formula & symmetry & case & method & remark & result \\
\hline
Sc2ZrNbAg4 & Pmm2 & - & DFT-PBEsol & - & mass per unit volume 7.951 g/cm³; average nearest-neighbor distance 2.883 angstrom; unit-cell parameter a 2.995 angstrom; cell parameter along the b axis 4.786 angstrom; c lattice constant 10.28 angstrom; avg. NN distance at the Zr site (12 neighbors) 3.003 angstrom \\
SrPtIn2 & Cmcm & +3% [001]/[100] shear strain & DFT-PBE & - & density of electronic states g(E) within roughly 0.2 eV on either side of the Fermi level 0.440 states/eV per atom; strain energy Es 3.498 meV/atom; τ 1.478 GPa \\
HfZrS2Se2 & Cm & - & PBE+D3(BJ) & - & shortest bond length from Se to its first coordination sphere 2.670 angstrom; d_max from Se to its first coordination shell 2.691 angstrom \\
YInN2 & P4/nmm & - & PET-MAD-S 1.6 (machine-learned potential) & without LO-TO splitting & highest-frequency Γ mode without LO–TO splitting 605 1/cm \\
Pt2NBr & P-4m2 & - & MACE-MPA-0 (machine-learned potential) & doubtful: it relaxed to a cell whose proportions differ from the given one's by over 8%; without LO-TO splitting & highest-frequency Γ mode without LO–TO splitting 445 1/cm \\
FeZn5Te6 & P3m1 & - & DFT-PBE & - & density of electronic states g(E) within roughly 0.4 eV on either side of the Fermi level 0.289 states/eV per atom; DOS spin polarization near EF -72.65 %; largest atomic spin magnetic moment 3.187 μ_B \\
AgIr3Ni2 & P3m1 & - & DFT-r2SCAN & - & net magnetic moment μ 0.31 Bohr magnetons per atom \\
sodium yttrium fluoride & R-3m & - & SCAN & - & computed bandgap 7.56 eV \\